Calculated properties

Task: estimate the vdW-DF3-opt2 result for trigonal GeSb4Te4 (P-3m1).
Answer: ΔE_f -0.08 eV per atom

Q: What does r2SCAN+rVV10 give for KBiSe2 (R-3m)?
A: The ΔE_f is -0.93 eV per atom.

Task: estimate the r2SCAN+U result for uvarovite (Ca3Cr2Si3O12).
Answer: ΔE_f -3.15 eV per atom
In experiments on Ca3Cr2Si3O12 (Ia-3d), the formation enthalpy is -6034.6 kJ/mol (uvarovite, 298 K).

Task: estimate the r²SCAN result for orthorhombic Be2NH (Pna21).
Answer: ΔE_f -0.63 eV per atom

Task: estimate the r2SCAN+U result for hexagonal Cs2MgMnF6 (P63mc).
Answer: ΔE_f -3.26 eV per atom

Task: estimate the GGA-PBE result for trigonal Os5ZnB4 (P3m1).
Answer: ΔE_f -0.16 eV per atom

Q: What does r²SCAN give for alpha-Na2PtO3 (C2/c)?
A: The ΔE_f is -1.33 eV per atom.

Task: estimate the r²SCAN result for tetragonal TiMoCu (P4/nmm).
Answer: ΔE_f -0.16 eV per atom